{"formula": "gaseous W(NH2NH)Br4", "xc": "ωB97M-V//ωB97X-D3(BJ)", "ground-state multiplicity": 2}
{"formula": "gaseous Rh(C2H5)Cl3I", "xc": "ωB97M-V//ωB97X-D3(BJ)", "remark": "a species has a lower, rearranged form", "ground-state multiplicity": 3}